zincite (zinc(II) oxide), interstitial nitrogen (N_i), charge +1, spin 1, about Cs symmetry, nucleus: Zn with 4 O at 1.92 to 2.13 Å, 2.85 Å from the atom with the most spin / r2SCAN on HSE06 geometries / ⁶⁷Zn electric quadrupole coupling e²qQ/h: 41.7 MHz / net spin within the atom's Voronoi cell: 0.017 electrons
InGaZnO4 (P2/m), Al on Ga's site next to interstitial F, Ga and Zn ordered in rows, charge 0, spin 1/2, about C1 symmetry, nucleus: Zn with 5 O at 1.96 to 2.20 Å, 2.2 Å from the atom with the most spin / r2SCAN on HSE06 geometries / ⁶⁷Zn electric quadrupole coupling e²qQ/h: -7.43 MHz / net spin within the atom's Voronoi cell: 0.007 electrons